r²SCAN predicts that a neutral vacant oxygen site (Va$_{O}$) in CaY$_{7}$Si$_{3}$O$_{16}$(AsO$_{4}$) (#1) (O-rich chemical potentials) has a defect formation enthalpy ΔH$_{f}$ of 2.69 eV.

r²SCAN predicts that OsIr$_{2}$ (#71) has a volume of 14.1 Å3/atom.

r²SCAN predicts that ZnAl$_{2}$SiN$_{4}$ (#26) has a modulus of elasticity in shear of 130 GPa and an E of 325 GPa.

r²SCAN gives Ho$_{6}$Ir$_{5}$ (#71) a crystal density of 14.06 g cm⁻³, a decomposition energy (negative if stable) of 12 meV per atom and a total density of states (TDOS) at E$_{F}$ of 0.38 per eV per atom.

r2SCAN+rVV10 gives CaSn$_{2}$Bi (#63) a magnetic moment per atom of 0.00 Bohr magnetons per atom.

HSE06 gives Na8CaZnW2N8 (C2) an E$_{f}$ of -0.38 eV per atom.

r²SCAN gives Ti$_{3}$TaO$_{3}$N (#99) a bulk elastic modulus of 225 GPa.

HSE06 gives RbCuSc2Zr2F16 (P-1) a volume of 13.0 Å3/atom.

DD-r2SCANH with spin-orbit coupling predicts that HgIn2GaSnP5 (C2, No. 5) has a lowest direct band-to-band transition energy minus band gap in DD-r2SCANH of 0.00 eV.

HSE06 predicts that ordered In$_{0.5}$Al$_{0.5}$Sb$_{0.125}$As$_{0.875}$ (#3) has a theoretical band gap with SOC of 1.26 eV.

HSE06 predicts that InGaO$_{3}$ (#62) has a minimum vertical separation between the two lowest conduction bands near the CBM (HSE06, up to 5 eV) of 1.69 eV.

r²SCAN gives NaCuI$_{2}$ (#156) a modulus of elasticity in shear of 9 GPa and an E of 24 GPa.

r²SCAN gives the hP12-WB$_{2}$(10$\bar{1}$3) surface (#194) a specific surface energy of 2.50 J/m2.

PBEsol predicts that ZnSc$_{11}$N$_{12}$ (#65) has a crystal density of 4.55 g cm⁻³, a decomposition energy (negative if stable) of 65 meV per atom and a total density of states (TDOS) at E$_{F}$ of 0.21 per eV per atom.

r²SCAN predicts that Ge$_{3}$Sb$_{4}$O$_{12}$ (#220) has a crystal density of 5.07 g cm⁻³, a decomposition energy (negative if stable) of 8 meV per atom and a crystal binding energy relative to isolated atoms of 4.54 eV per atom.

PBEsol predicts that RbSc8Cl8 (R-3m) has a crystal density of 2.72 g cm⁻³, a decomposition energy (negative if stable) of 0 meV per atom and a total density of states (TDOS) at E$_{F}$ of 1.10 per eV per atom.

PBEsol gives Zr5AgHg2 (P42/mcm) a volume of 20.4 Å3/atom.

r2SCAN+rVV10 gives a neutral vacant selenium site (Va$_{Se}$) in LaY$_{3}$Se$_{4}$ (#194) (Se-rich chemical potentials) a defect formation enthalpy ΔH$_{f}$ of 4.27 eV.

the study of doping limits (r2SCAN, against HSE06's band edges) predicts that SnNb$_{8}$O$_{21}$ (#13) has a p-type doping limit above the VBM of 0.88 eV.

r²SCAN predicts that the ordered Ba$_{0.2}$Sr$_{0.8}$O(10$\bar{1}$6) surface (#164) has a semilocal IP of 4.25 eV and an E$_{vac}$ − E$_{CBM}$ (semilocal DFT) of 0.75 eV.

r²SCAN predicts that SrCaFeAlO5 (P2_12_12_1, No. 19) has a magnetic moment per atom of 0.00 Bohr magnetons per atom.

r2SCAN+rVV10 gives KSc$_{2}$Zr$_{2}$C$_{3}$F$_{2}$ (#166) a magnetic moment per atom of 0.00 Bohr magnetons per atom.

r²SCAN gives ZnAl$_{2}$GeN$_{4}$ (#82) a modulus of elasticity in shear of 118 GPa and an E of 297 GPa.

r²SCAN gives Ni$_{14}$GaSb (#123) a crystal density of 9.39 g cm⁻³, a decomposition energy (negative if stable) of 44 meV per atom, a crystal binding energy relative to isolated atoms of 4.44 eV per atom and a total density of states (TDOS) at E$_{F}$ of 1.09 per eV per atom.